gaseous TiH(iPr)3⁻, doublet, anion of: hydridotriisopropyltitanium by ωB97X-D3(BJ) => distance from central Ti to ligand H 1.842 angstrom, length of the shortest bond between central Ti and ligand C 2.161 angstrom, max. central atom-ligand distance d(Ti-C) 2.175 angstrom, minimum C-Ti-C angle 103 degrees, largest angle subtended at Ti by two C atoms 114 degrees, C-Ti-H bond angle (min.) 106 degrees